r²SCAN predicts that Mn6Ga29 [P-1] has a largest atomic moment of 1.81 μB, a magnetisation of 0.00 T and a size of the spin polarisation at Fermi level of 0.00 %.